Calculated properties

bare Mo(110) versus amorphous Si3N4 with 4.3 NH2 and 4.3 NH per nm², initial uptake of MoCl5 after the inhibitor benzaldehyde (100 Pa; a layer with a one-molecule gap in each cell wherever it stays), precursor at 10 Pa
functional: transition-state theory on optB88-vdW//r2SCAN+rVV10 (no better than guessing on published processes)
remark: r2SCAN+rVV10 missed its lab check on sticking probabilities; first steps on ideal surfaces, not a film's selectivity; one patch of a glass that a learned potential made; the slab has a lower form; this approach missed its lab check on selectivity; uptake on Mo(110) may be too high; uptake on Si3N4 may be too high
log10 of the uptake selectivity for Mo(110) over Si<sub>3</sub>N<sub>4</sub> (ratio of rates) at 250 °C: 0.0
log10 of the uptake selectivity for Mo(110) over Si<sub>3</sub>N<sub>4</sub> (ratio of rates) at 400 °C: 0.0
log10 of the uptake selectivity for Mo(110) over Si<sub>3</sub>N<sub>4</sub> (ratio of rates) at 550 °C: 0.4